Simulation summary

When the reaction Mo(CH3)Cp2Cl* + H* → MoCp2Cl* + CH4* on Mo(110) is calculated with harmonic transition-state theory on optB88-vdW//rev-vdW-DF2 (remark: the same calculation in rev-vdW-DF2 missed its lab check on barriers; the barrier may be far too high, as the path may not begin at the reactant's lowest pose), the log10 k_fwd (s⁻¹ per site, unit coverages) at 200 °C is -10.9, the log10 k_fwd (s⁻¹ per site, unit coverages) at 300 °C is -6.7, the log10 k_fwd (s⁻¹ per site, unit coverages) at 400 °C is -3.8 and the lg(k_rev/s⁻¹) at 300 °C, site-normalised, unit coverages is -5.5.

We ran harmonic transition-state theory on RPBE//rev-vdW-DF2 on the reaction Ru(dmpd)2* + H* → Ru(dmpd)* + Hdmpd* on Ru(0001) precovered with 10.1 H per nm² (1.59 nm² cell, Hdmpd: 2,4-dimethyl-1,3-pentadiene, dmpd: 2,4-dimethylpentadienyl) (remark: the search may have missed a lower arrangement of the layer; the path may rise further; the barrier may be too low, as DFT didn't follow the whole path; a lower path may have been missed; only an estimate, as no saddle converged; may be too fast, as any rise to the separated fragments isn't counted) and found that its log10 k_fwd (s⁻¹ per site, unit coverages) at 200 °C is -0.7, its log10 k_fwd (s⁻¹ per site, unit coverages) at 300 °C is 1.9 and its log10 k_fwd (s⁻¹ per site, unit coverages) at 400 °C is 3.7.

We ran harmonic transition-state theory on optB88-vdW//rev-vdW-DF2 on the loss of one O atom from adsorbed RhO2 to the Rh(111) surface, leaving RhO* and O* (remark: the same calculation in rev-vdW-DF2 missed its lab check on barriers) and found that its log10 of the forward rate constant in s⁻¹ at 200 °C is 10.5, its log10 of the forward rate constant in s⁻¹ at 300 °C is 10.9, its log10 of the forward rate constant in s⁻¹ at 400 °C is 11.2 and its lg(k_rev/s⁻¹) at 300 °C, site-normalised, unit coverages is 11.9.